Calculated properties

Formula & Symmetry & System & Functional & Remark & Result & experiment \\
\hline
Al$_5$Ga$_2$N$_7$ & C2/m, monoclinic & - & DFT (LDA) & doubtful: it includes the strain energy of another functional's geometry & energy of formation -1.21 eV/atom & - \\
Pb$_2$SeSn$_2$Te$_3$ & P1, triclinic & - & optB88-vdW & - & calculated widest gap near the Fermi level 0.268 eV; calculated gap between filled and empty levels 0.268 eV & - \\
S$_3$Se$_4$Zn$_7$ & R3m, rhombohedral & Cl substitutional on Se (site 2 of 4), 1 in 12 & DFT-HSE06 & - & calculated widest gap near the Fermi level 2.093 eV; calculated gap between filled and empty levels 0.000 eV & - \\
BaGa$_2$IrPt & P4/nmm, tetragonal & neutral Ga on the Ir site, 30-atom cell & DFT (LDA) & - & density of states within about 0.4 eV of the Fermi level 0.500 states/eV per atom & - \\
As$_5$Mg$_3$Sb & Cc, monoclinic & - & PET-OMAD-S (machine-learned potential) & - & shear modulus (Hill average) 27.01 GPa; Young's modulus (Hill average) 69.19 GPa; highest zone-centre vibration of the computed cell 297.4 cm⁻¹; energy of mixing from MgSb2 and MgAs2 in the Cmce structure 15.35 meV/atom; Poisson's ratio (Hill average) 0.281; longitudinal speed of sound in a polycrystal 4.337 km/s & - \\
CuO$_4$Se & C2/c, monoclinic & neutral missing Se atom, 36-atom cell, from the pure elements & r²SCAN+D4 & doubtful: it includes the strain energy of another functional's geometry & defect formation energy 5.25 eV & - \\
Cd$_2$SeTe & P4/nmm, tetragonal & (100) surface plane, 8.3 Å film & DFT (LDA) & - & electron affinity 4.21 eV & - \\
Fe2Co4CGe2 & I4/mmm & (101) surface, 4.1 Å film & DFT-PBEsol & - & density of states within about 0.2 eV of the Fermi level 1.034 states/eV per atom; spin polarisation near the Fermi level -43.61 %; largest spin moment on one atom 2.241 μB & - \\
stannite CdCu$_2$S$_4$Sn & I$\bar{4}$2m, tetragonal & Co substitutional on Cu, 1 in 8 & DFT-PBEsol & - & net spin moment of the cell 2.074 μB; largest spin moment on one atom 1.634 μB & - \\
AsCSc$_3$ & Cmcm, orthorhombic & neutral As self-interstitial, 30-atom cell, from the pure elements & DFT (LDA) & doubtful: it includes the strain energy of another functional's geometry & defect formation energy 0.42 eV & - \\
B$_6$Sr & Pm$\bar{3}$m, cubic & - & DFT-r2SCAN & - & lattice constant a 4.191 Å & a = 4.198 Å (CaB6 type, 300 K, X-ray diffraction) \\
Cr$_2$FeNRh & P4/mmm, tetragonal & neutral missing Fe atom, 30-atom cell, from the pure elements & PET-OMat-S (machine-learned potential) & - & defect formation energy 0.89 eV & - \\